AsHSr$_2$ (P2$_1$/c, No. 14)
functional: r2SCAN+rVV10 shifted to the HSE06 gap
n (λ = 589 nm, E at 3° to c): 2.82
index of refraction along b at a wavelength of 589 nm: 2.83
principal refractive index at 589 nm (axis close to the bc-plane normal): 2.93

BaO$_4$SrZr (I4mm, No. 107)
functional: r2SCAN shifted to the HSE06 gap
index of refraction at 589 nm for light polarized perpendicular to the c-axis: 1.97
refractive index at 589 nm for light polarized along c: 2.02

KNi$_3$O$_{11}$P$_3$ (P2$_1$/c, No. 14)
functional: r2SCAN+U shifted to the HSE06 gap
refractive index for 589 nm light polarised at an angle of 5° to the a-axis: 1.71
refractive index n for 589 nm light polarised almost normal to the a–b plane: 1.72
index of refraction along b at a wavelength of 589 nm: 1.74

C10H5BrO3 (P-1)
functional: r2SCAN+rVV10 shifted to the HSE06 gap
n (λ = 589 nm, E at 14° to b): 1.57
refractive index for 589 nm light polarised at an angle of 20° to the a-axis: 2.09
n (λ = 589 nm, E at 19° to c): 2.24

CoCrRb$_2$Se$_4$ (Fddd, No. 70)
functional: r2SCAN+rVV10 shifted to the HSE06 gap
RI at 589 nm (along a): 2.96
index of refraction along b at a wavelength of 589 nm: 2.28
refractive index at 589 nm for light polarized along c: 2.50

CsI$_4$ (P2$_1$/c, No. 14)
functional: r2SCAN+rVV10 shifted to the HSE06 gap
n (λ = 589 nm, E at 43° to c): 1.86
refractive index for 589 nm light polarised at an angle of 18° to the a-axis: 3.25
index of refraction along b at a wavelength of 589 nm: 3.36

Cu$_2$Se$_3$Si (Cc, No. 9)
functional: r2SCAN shifted to the HSE06 gap
refractive index for 589 nm light polarised at an angle of 44° to the a-axis: 3.26
index of refraction along b at a wavelength of 589 nm: 3.55
n (λ = 589 nm, E at 26° to c): 3.64

Cl$_8$Fe$_2$Po (C2/m, No. 12)
functional: r2SCAN+U+rVV10 shifted to the HSE06 gap
index of refraction along b at a wavelength of 589 nm: 2.07
refractive index for 589 nm light polarised at an angle of 12° to the a-axis: 2.22
n (λ = 589 nm, E at 13° to c): 2.29

FrGdS$_4$ (P4/nbm, No. 125)
functional: r2SCAN+rVV10 shifted to the HSE06 gap
index of refraction at 589 nm for light polarized perpendicular to the c-axis: 2.59
refractive index at 589 nm for light polarized along c: 2.26

C$_{32}$H$_{36}$N$_2$ (P-1, No. 2)
functional: r2SCAN+rVV10 shifted to the HSE06 gap
n (λ = 589 nm, E at 51° to b): 1.60
n (λ = 589 nm, E at 28° to c): 1.91
refractive index for 589 nm light polarised at an angle of 37° to the a-axis: 3.11

C$_{34}$H$_{22}$N$_4$O$_8$ (P-1, No. 2)
functional: r2SCAN+rVV10 shifted to the HSE06 gap
n (λ = 589 nm, E at 14° to b): 1.66
refractive index at 589 nm normal to the bc plane: 1.98
n (λ = 589 nm, E at 11° to c): 2.17

Cs$_3$O$_6$RbSe$_2$ (P-3m1, No. 164)
functional: r2SCAN+rVV10 shifted to the HSE06 gap
index of refraction at 589 nm for light polarized perpendicular to the c-axis: 1.74
refractive index at 589 nm for light polarized along c: 1.66

OsCl2F2 (Cmmm)
functional: r2SCAN+rVV10 shifted to the HSE06 gap
RI at 589 nm (along a): 1.99
index of refraction along b at a wavelength of 589 nm: 2.09
refractive index at 589 nm for light polarized along c: 2.47

Cl$_2$I$_2$Ta (Immm, No. 71)
functional: r2SCAN+rVV10 shifted to the HSE06 gap
RI at 589 nm (along a): 2.83
index of refraction along b at a wavelength of 589 nm: 2.51
refractive index at 589 nm for light polarized along c: 2.54

BaCuCmO$_2$(BO$_3$) (P4bm, No. 100)
functional: r2SCAN shifted to the HSE06 gap
index of refraction at 589 nm for light polarized perpendicular to the c-axis: 2.27
refractive index at 589 nm for light polarized along c: 1.92

Cu$_2$LuO$_2$Se$_2$Tm (P4mm, No. 99)
functional: r2SCAN shifted to the HSE06 gap
index of refraction at 589 nm for light polarized perpendicular to the c-axis: 2.85
refractive index at 589 nm for light polarized along c: 2.70

AgCu$_2$F$_6$ (P2$_1$/c, No. 14)
functional: r2SCAN shifted to the HSE06 gap
n (λ = 589 nm, E at 43° to c): 1.81
index of refraction along b at a wavelength of 589 nm: 2.07
refractive index for 589 nm light polarised at an angle of 25° to the a-axis: 2.08

C$_{14}$H$_6$Cl$_2$F$_4$N$_6$ (P2$_1$/c, No. 14)
functional: r2SCAN+rVV10 shifted to the HSE06 gap
index of refraction along b at a wavelength of 589 nm: 1.94
refractive index for 589 nm light polarised at an angle of 6° to the a-axis: 1.94
refractive index n for 589 nm light polarised almost normal to the a–b plane: 2.99

triclinic C₁₁H₈CdClN₃S (P-1, No. 2)
functional: r2SCAN+rVV10 shifted to the HSE06 gap
refractive index for 589 nm light polarised at an angle of 20° to the a-axis: 1.72
n (λ = 589 nm, E at 18° to c): 1.91
n (λ = 589 nm, E at 37° to b): 2.16

F$_4$KRh (C2/c, No. 15)
functional: r2SCAN shifted to the HSE06 gap
principal refractive index at 589 nm (axis close to the bc-plane normal): 1.70
n (λ = 589 nm, E at 4° to c): 1.80
index of refraction along b at a wavelength of 589 nm: 1.82

F$_6$PdZr (P-31c, No. 163)
functional: r2SCAN shifted to the HSE06 gap
index of refraction at 589 nm for light polarized perpendicular to the c-axis: 1.59
refractive index at 589 nm for light polarized along c: 1.62

KTl2VSe4 (I-42m)
functional: r2SCAN+rVV10 shifted to the HSE06 gap
index of refraction at 589 nm for light polarized perpendicular to the c-axis: 3.58
refractive index at 589 nm for light polarized along c: 2.88

IrPTe (P2$_1$/c, No. 14)
functional: r2SCAN shifted to the HSE06 gap
index of refraction along b at a wavelength of 589 nm: 4.74
refractive index n for 589 nm light polarised almost normal to the a–b plane: 4.76
refractive index for 589 nm light polarised at an angle of 6° to the a-axis: 5.39

ScSe$_3$Y (Pnma, No. 62)
functional: r2SCAN shifted to the HSE06 gap
RI at 589 nm (along a): 3.20
index of refraction along b at a wavelength of 589 nm: 3.10
refractive index at 589 nm for light polarized along c: 3.08

C4H5N3O4S (P21/c)
functional: r2SCAN+rVV10 shifted to the HSE06 gap
refractive index for 589 nm light polarised at an angle of 23° to the a-axis: 1.55
index of refraction along b at a wavelength of 589 nm: 1.85
n (λ = 589 nm, E at 17° to c): 1.92

K$_2$Co(SeO$_4$)$_2$·6H$_2$O (P2$_1$/c, No. 14)
functional: r2SCAN+U shifted to the HSE06 gap
index of refraction along b at a wavelength of 589 nm: 1.58
refractive index at 589 nm normal to the bc plane: 1.58
refractive index at 589 nm for light polarized along c: 1.59

CuGa$_2$O$_{10}$Se$_3$ (Pmna, No. 53)
functional: r2SCAN shifted to the HSE06 gap
RI at 589 nm (along a): 1.93
index of refraction along b at a wavelength of 589 nm: 1.82
refractive index at 589 nm for light polarized along c: 1.81

O$_8$OsTc$_2$ (P-3m1, No. 164)
functional: r2SCAN+rVV10 shifted to the HSE06 gap
index of refraction at 589 nm for light polarized perpendicular to the c-axis: 1.70
refractive index at 589 nm for light polarized along c: 3.51

Be$_3$O$_5$Rb$_4$ (C2/c, No. 15)
functional: r2SCAN shifted to the HSE06 gap
index of refraction along b at a wavelength of 589 nm: 1.65
refractive index for 589 nm light polarised at an angle of 58° to the a-axis: 1.66
n (λ = 589 nm, E at 30° to c): 1.67

C$_6$H$_8$Cl$_2$N$_2$Pt (P2/c, No. 13)
functional: r2SCAN+rVV10 shifted to the HSE06 gap
n (λ = 589 nm, E at 11° to c): 1.78
refractive index for 589 nm light polarised at an angle of 15° to the a-axis: 1.94
index of refraction along b at a wavelength of 589 nm: 1.94

Na3La9O3(BO3)8 (P-62m)
functional: r2SCAN shifted to the HSE06 gap
index of refraction at 589 nm for light polarized perpendicular to the c-axis: 1.88
refractive index at 589 nm for light polarized along c: 1.82

Ge$_5$Nb$_4$Pt$_5$ (I-4, No. 82)
functional: r2SCAN shifted to the HSE06 gap
index of refraction at 589 nm for light polarized perpendicular to the c-axis: 5.95
refractive index at 589 nm for light polarized along c: 5.83